Simulation summary

YPd4Al8 in #139 | r2SCAN | ΔEf: -0.75 eV per atom
NaOsF8 in P4/nmm | r2SCAN | ΔEf: -1.99 eV per atom
Gd2Ti3Ge4 in #62 | r2SCAN | ΔEf: -0.85 eV per atom
PdAu3Bi4 in #25 | r2SCAN | ΔEf: -0.06 eV per atom
W(PO4)2 in P-3m1 | r²SCAN+rVV10 | ΔEf: -2.25 eV per atom
SrLa2IrO6 in #14 | r2SCAN | ΔEf: -2.70 eV per atom
Tl2MoI4Cl2 in #2 | r²SCAN+U+rVV10 | ΔEf: -0.72 eV per atom
TlVO2(TeO3) in Pna21 | r2SCAN | ΔEf: -1.72 eV per atom